First-principles data

RuNbO4 in Cmmm, (100) surface, 13.0 Å film | DFT (PBE) (remark: doubtful: it includes the strain energy of another functional's geometry) | surface energy: 0.89 J/m²
TiTaSi4 in Amm2 | DFT (r2SCAN) | density of states N(E) averaged over approximately EF ± 0.4 eV: 0.369 states/eV per atom
NbSi3C4 in P3m1, neutral Si monovacancy (site 1 of 3), 32-site supercell | GFN1-xTB (tight binding) | density of states N(E) averaged over approximately EF ± 0.4 eV: 0.578 states/eV per atom
bismuth chromite in R32 | DFT (PBEsol) | magnetic moment: 0.60 μB per atom [measured: BiCrO3 (C2/c): saturation moment per atom 0.01 μB (in a saturating field, approximate weak net moment of antiferromagnet, below 120 K)]
CuAlTe2 in I-42d, (110) surface, 6.5 Å film | revPBE | ionization energy: 4.87 eV
chromium(III) oxychloride, substitutional Se on the Cl site in a sheet, 12.5% Se doping | DFT (LDA) (remark: doubtful) | WF: 5.52 eV
SnPbSTe in R3m, (11-20)-oriented surface, 8.8 Å thick film | DFT (PBE) | theoretical bandgap: 0.96 eV
AlBN2 in P-4m2, under -1.2% of biaxial strain in the (001) plane | DFT (r2SCAN) | theoretical largest energy gap near the Fermi level: 3.735 eV | theoretical energy gap between occupied and unoccupied states: 3.735 eV
ordered BiSbSe1.5TeS0.5 in Pm | PBE+D3(BJ) | ΔEf: -0.30 eV per atom
α-diplatinum silicide, (100)-oriented surface, 7.9 Å thick film | DFT (PBEsol) | WF: 5.29 eV [measured: Pt2Si (I4/mmm): work function 5.6 eV]
ordered Sn0.5Ge0.5Te0.5Se0.5 in Pm | r²SCAN+rVV10 | theoretical bandgap: 0.43 eV
niobium phosphide in I41md, neutral Nb monovacancy, 36-atom supercell, P-rich conditions | PET-MAD-S 1.6 (machine-learned potential) | formation energy: 1.07 eV
cubic tin monophosphide | DFT (PBE) | B0: 75 GPa
CuRh in P-6m2, (11-20)-oriented surface, 6.7 Å thick film | DFT (LDA) (remark: doubtful) | magnetic moment: 0.00 μB per atom
Al4CuTi in I4/mmm, substitutional Pb on the Al site, on 1 of 16 sublattice sites | DFT (PBE) (remark: doubtful: it includes the strain energy of another functional's geometry) | substitutional energy: 0.03 eV
PdScSb, slab model of the (110) surface, ≈9-Å-thick layer with the outermost Sb substituted by Ta, indices in the ordered crystal's lattice basis | DFT (PBEsol) | average nearest-neighbor distance ⟨dNN⟩: 2.629 Å | thickness excluding van der Waals radii: 6.939 Å | separation between a replacement atom and the closest atom in the rest of the thin film: 2.575 Å
thortveitite-type Mg2As2O7 in C2/m, (110) surface, 10.3 Å film | PBE+D3(BJ) (remark: doubtful: it includes the strain energy of another functional's geometry) | surface energy: 0.74 J/m²
chalcopyrite MgSiN2 in I-42d, Al substituting for Si, 12.5% Al | DFT (r2SCAN) | max. atomic spin moment ms: 0.083 μ_B
InYSi2O7 in C2 | DFT (PBEsol) (remark: doubtful) | direction-averaged hole mass mh (harmonic mean): 2.360 m0
Hf2CSn MAX phase, substitutional Pb on the Sn site, 25% Pb doping | RPBE | density of states N(E) averaged over approximately EF ± 0.4 eV: 0.359 states/eV per atom
In7P5As2 in R3m, substitutional Sn on the P site (site 5 of 5), 6.67% Sn doping | DFT (PBE) | cell length a: 4.282 Å | cell parameter along the c axis: 73.41 Å | mean dopant–neighbour distance over the 4 closest atoms: 2.770 Å | volume change per atom: 1.536 %
B2NAs in C2/m, (010)-oriented surface, 5.3 Å thick film | DFT (PBE) | E_vac − E_CBM: 4.96 eV
cadmium oxide in P42/mnm, (001)-oriented surface, 5.4 Å thick film | r²SCAN+rVV10 | E_vac − E_CBM: 4.92 eV
PtRu in Pmn21 | optB88-vdW | density of states N(E) averaged over approximately EF ± 0.2 eV: 1.217 states/eV per atom